DFT results

clean Si<sub>0.5</sub>Ge<sub>0.5</sub>(100)-p(2×2) surface with buckled dimers, one impact of a neutral 50 eV Ar atom, incident at 30° from the normal, on a line that passes 1.60 Å from Ge 1.5 Å below the top and 0.75 Å from Ge 2.9 Å below the top, slab at 0 K
functional: r²SCAN molecular dynamics
remark: one trajectory, not a mean
maximum depth d<sub>max</sub> of Ar below the topmost host atom (negative above it): 1.67 angstrom
distance of closest approach between the projectile and any Ge atom: 1.43 angstrom
distance of closest approach between the projectile and any Si atom: 2.09 angstrom
highest single-atom silicon recoil energy in the target: 0.77 eV
highest single-atom germanium recoil energy in the target: 21.59 eV